formula & space group & case & theory & result \\
\hline
europium diselenide (EuSe₂) & P4/nmm, tetragonal & - & DFT-r2SCAN & enthalpy of formation -1.61 eV per atom \\
SiW2AlC2 & P63/mmc & - & DFT-r2SCAN & calculated band gap 0.00 eV \\
ZrVPd₂Si₄ & Pmmm, orthorhombic & - & DFT-PBEsol & enthalpy of formation -0.56 eV per atom \\
V₅Ga₄ & I4/mmm, tetragonal & +2.25% biaxial strain in the (001) plane & MACE-MPA-0 (machine-learned potential) & energy difference ΔE with respect to the unstrained lattice 4.704 meV per atom; ⟨σ∥⟩ (tension positive) 2.335 GPa \\